DFT results

[optB88-vdW] rhombohedral ordered MgSe0.5Te0.5 (R-3m), uniaxial ε_[1-100] = +1%, ε⊥ = 0: computed E_gap = 0.54 eV
[MACE-MPA-0 (machine-learned potential)] tetragonal ScPt2Zn (I4/mmm), uniaxially strained by -0.75% along [100]: volume per atom = 16.0 Å³ per atom
[N12-SX] rhombohedral ordered Ga0.5Al0.5As0.5Sb0.5 (R3m): computed E_gap = 0.22 eV
[r2SCAN] hexagonal Ru4CuAl5 (P-6m2): calculated density = 7.250 g/cm3, average nearest-neighbor distance ⟨dNN⟩ = 2.543 Å, unit-cell parameter a = 2.863 Å, length of lattice vector c = 19.45 Å, ⟨dNN⟩ (Ru site, 12-fold coordination) = 2.703 Å